{"compound": "monolayer of Ga2SSe2 adopting the α-In2Se3 structure, layer sequence Se–Ga–Se–Ga–S from top to bottom", "system": "reversed form (fourfold metal above) on the polar form's lattice, polar form being the one with its fourfold metal below", "method": "r2SCAN+rVV10", "remark": "not checked against measurements", "Ga-S distance (Ga with 6 neighbors) [Å]": 2.41, "Ga-Se distance (Ga with 6 neighbors) [Å]": 2.69, "shortest Ga-Se distance (Ga with 4 neighbors) [Å]": 2.32, "longest Ga-Se distance (Ga with 4 neighbors) [Å]": 2.44}